Calculated properties

[Boltzmann equation in PET-MAD, on a structure that the potential relaxed and DFT didn't] LiAg3Ni3O8 in #166, temperature: 300: mean lattice thermal conductivity κ_L at 300 K (BTE, machine learning potential) = 19.11 W m⁻¹ K⁻¹, BTE-calculated κ_latt in the direction of easiest heat flow at 300 K (ML interatomic potential) = 23.82 W m⁻¹ K⁻¹, κ_L along the lowest-κ direction at 300 K (MLIP, BTE) = 16.75 W m⁻¹ K⁻¹, lattice thermal conductivity anisotropy ratio κ_max/κ_min at 300 K (BTE, machine-learned potential) = 1.42, MLIP-BTE average κ_lat at 300 K with no isotope scattering = 19.70 W m⁻¹ K⁻¹, average phonon linewidth as a percentage of frequency at 300 K from a BTE calculation with a machine learning potential (MLP) = 0.88 %
[r2SCAN meta-GGA] NbAl3B8 in #191: magnetic moment = 0.00 μB per atom
[GGA-PBEsol] Fe13Si3 in #221: mean spin polarization of the phonon-limited electrical conductivity = 21 %, phonon-limited current spin polarization P, maximized over direction = 21 %, magnitude of the mean phonon-limited current spin polarization = 21 %, ρ_el-ph (T = 300 K, lowest-resistivity direction) = 30.82 micro-ohm cm
[r2SCAN meta-GGA] Bi7TaO16 in #2: heat of formation = -1.42 eV per atom
[r2SCAN+rVV10] selenium monosulfide (SeS) in #129: lowest of the three principal plasma energies = 1.47 eV, second-highest principal plasma energy divided by the highest = 1, flat-surface absorptance averaged over the solar spectrum = 30 %, T_vis (daylight, 10 nm thick film) = 91 %, negative of the ratio of the real to the imaginary part of the permittivity at 633 nm = 1.85, reflectance at 633 nm = 71 %
[r2SCAN meta-GGA] BaHo2PdO5 in #62: crystallographic density D_x = 8.53 g/cm^3
[r2SCAN+rVV10] GeSb2 in #164, (01-13)-oriented surface: surface energy σ = 0.51 J/m2
[r2SCAN meta-GGA] Li6BeO4 in #137: percentage of the positive CTE contribution offset by negative-Grüneisen modes at 300 K (r2SCAN) = 0.00 %, mean linear thermal expansion coefficient at 300 K within the full quasi-harmonic approximation (r2SCAN) = 16.9 ppm/°C, absolute deviation of the average CLTE at 300 K from 17 × 10⁻⁶/K, calculated with r²SCAN = 1.0 ppm/°C
[r2SCAN+rVV10] ReSeS in C2/c, temperature: 300: maximum over directions of the lattice thermal conductivity (LTC) at 300 K using r²SCAN with a dispersion correction = 49.3 W m⁻¹ K⁻¹, direction-averaged phonon thermal conductivity of the isotopically pure crystal at 300 K from the Boltzmann transport equation with r2SCAN = 33.73 W m⁻¹ K⁻¹, r2SCAN BTE 4ph share of heat-carrying phonon scattering at T = 300 K = 2.0 %, r2SCAN BTE mean free path Λ_50 at 50% thermal conductivity accumulation at 300 K = 214.7 nm, κ_ph,a (300 K, r2SCAN BTE) = 47.54 W m⁻¹ K⁻¹, κ_ph(300 K) parallel to b from the Peierls–Boltzmann equation at the r²SCAN level = 49.29 W m⁻¹ K⁻¹
[r2SCAN+U] K3Ga2V3O12 in C2/c: cell volume per atom = 13.4 A^3/atom
[r2SCAN meta-GGA] TiNiPd2 in #123, (221)-oriented surface, spin-unpolarized: surface energy σ = 2.05 J/m2
[r2SCAN meta-GGA] MnCo7 in #225: maximum magnetic moment on an individual atom = 3.31 μ_B, magnetization = 2.07 T, unsigned degree of spin polarisation at E_F = 56 %, ferromagnetic stabilization energy relative to the lowest competing magnetic order = 125 meV per magnetic atom